Simulation summary

Task: estimate the LDA on r²SCAN+rVV10 geometries result for a free-standing (100) film of 6 cation layers cut from non-polar orthorhombic (Pbcn) HfO2 (indexed on a 4.9 × 5.7 × 5.2 Å cell, with 1 HF taken up on each face per 30 Å² cell) (remark: not checked against measurements).
Answer: surface energy σ (mean of both faces, relative to the crystal and free HF at 0 K) 0.6 J m⁻², energy with respect to the bulk monoclinic (P21/c) phase and isolated HF at 0 K 379.8 meV per cation, ΔE_bulk of the parent phase relative to the m-phase (P21/c) 184.9 meV per cation and E_ads per HF on the clean slab (negative if exothermic) -2.771 eV

Q: What does LDA on r²SCAN+rVV10 geometries give for a freestanding (111)-oriented Hf0.5Zr0.5O2 thin film 8 cation layers thick, cut from the ferroelectric orthorhombic Pca2_1 phase (polar c axis, alternating Hf/Zr planes, 1 × (F⁻ added to the positive face, O → F on the negative face) per 45 Å² surface cell) (remark: not checked against measurements)?
A: The surface energy σ (mean of both faces, relative to the crystal and free HF and H2O at 0 K) is 1.0 J m⁻², the relative energy ΔE with the bulk m-phase (P21/c) and isolated HF and H2O at 0 K as reference states is 219.9 meV per cation, the ΔE_bulk of the parent phase relative to the m-phase (P21/c) is 43.3 meV per cation, the E(modified film + released H2O) − E(bare film + consumed HF), per pair of charges added to the faces is -3.890 eV and the vacuum level on the side the polarization points toward minus that on the opposite side is 0.60 eV.

Task: estimate the r²SCAN on r²SCAN+rVV10 geometries result for an unsupported (10-10) nanosheet of 6 cation layers taken from the wurtzite polymorph of AlN (P6_3mc) (2 by 1 cell, each surface having taken up 2 HF for every 31 Å²) (remark: not checked against measurements).
Answer: surface energy σ (mean of both faces, relative to the crystal and free HF at 0 K) -1.3 J m⁻², excess energy over bulk wurtzite (space group P63mc) and isolated HF at 0 K -213.9 meV per cation and E_ads per HF on the clean slab (negative if exothermic) -3.639 eV

Task: estimate the LDA on r²SCAN+rVV10 geometries result for a freestanding (110)-oriented ZrO2 thin film 8 cation layers thick, cut from the ferroelectric orthorhombic Pca2_1 phase (polar c axis, bare surfaces) (remark: not checked against measurements).
Answer: surface energy σ (mean of both faces) 1.7 J m⁻², energy above the bulk monoclinic (P21/c) polymorph 539.6 meV per cation, ΔE_bulk of the parent phase relative to the m-phase (P21/c) 40.1 meV per cation and unsigned vacuum potential jump ΔV_vac between opposite faces 0.00 eV

Task: estimate the r²SCAN+rVV10 result for an unsupported (10-10) nanosheet of 6 cation layers taken from the wurtzite polymorph of ZnO (P6_3mc) (ε_xx = ε_yy = +2%, clean slab) (remark: not checked against measurements).
Answer: surface energy σ (mean of both faces, relative to the equally strained crystal) 1.2 J m⁻², energy relative to the bulk wurtzite (P63mc) phase without strain 227.7 meV per cation, energy of the equally strained crystal that it was cut from relative to the bulk wurtzite (P63mc) phase without strain 11.2 meV per cation and unsigned vacuum potential jump ΔV_vac between opposite faces 0.01 eV

Task: estimate the r²SCAN on r²SCAN+rVV10 geometries result for free-standing TiO2(001) (α-PbO2-type parent phase, Pbcn, No. 60, thickness of 4 cation layers) (clean slab, indexed to a 4.5 × 5.5 × 4.9 Å bulk cell) (remark: not checked against measurements).
Answer: surface energy σ (mean of both faces) 1.3 J m⁻² and unsigned vacuum potential jump ΔV_vac between opposite faces 0.00 eV

Q: What does LDA on rescaled PBEsol geometries give for the (3-1-20) face of Ru (elemental ruthenium) (P63/mmc) (vicinal, unreconstructed, terrace plane: (10-10), terrace termination: short d_12, edge termination: lowest PBEsol energy, min. CN: 7 (Ru)) (remark: not checked against measurements)?
A: The surface energy σ is 4.0 J m⁻².

Task: estimate the r²SCAN+rVV10 result for free-standing GeO2(001) (α-PbO2-type parent phase, Pbcn, No. 60, thickness of 4 cation layers) (clean slab, indexed to a 4.3 × 5.3 × 4.8 Å bulk cell) (remark: not checked against measurements; it may have no barrier to the lower form; only metastable).
Answer: surface energy σ (mean of both faces) 2.0 J m⁻², E − E_bulk(rutile, P42/mnm) 810.7 meV per cation, E − E_min (E_min: lowest energy found for this film) 53 meV per cation and unsigned vacuum potential jump ΔV_vac between opposite faces 0.00 eV

Task: estimate the optB88-vdW//rev-vdW-DF2 result for the (102) face of Ni2Si (dinickel silicide) (Pnma) (outer planes as cut: Ni/Ni/Si/Si at depths of 0.0/0.5/0.7/0.8 Å, axes: 5.0 × 3.7 × 7.0 Å) (remark: not checked against measurements).
Answer: surface energy σ (at mid-range chemical potentials) 1.9 J m⁻²

Q: What does rev-vdW-DF2 give for the (113) face of TiSi2 (titanium disilicide) (Fddd) (outer planes as cut: Si/Si/Si/Ti at depths of 0.0/0.2/0.8/1.0 Å, axes: 4.8 × 8.3 × 8.5 Å) (remark: not checked against measurements)?
A: The surface energy σ (at mid-range chemical potentials) is 2.0 J m⁻², the surface energy σ (Si-poor limit) is 2.0 J m⁻² and the surface energy σ (Si-rich limit) is 2.0 J m⁻².

Task: estimate the r²SCAN+rVV10//rev-vdW-DF2 result for Al5 W1 (10-11) (P6322) (outer planes as cut: Al/Al/Al/Al at depths of 0.0/0.3/0.7/1.0 Å) (remark: not checked against measurements).
Answer: surface energy σ (at mid-range chemical potentials) 1.8 J m⁻²

Q: What does r²SCAN+rVV10 give for the 8-cation-layer rutile (P42/mnm) SnO2(110) slab in vacuum (clean surface) (remark: not checked against measurements)?
A: The surface energy σ (mean of both faces) is 1.5 J m⁻², the E − E_bulk(rutile, P42/mnm) is 258.6 meV per cation and the unsigned vacuum potential jump ΔV_vac between opposite faces is 0.00 eV.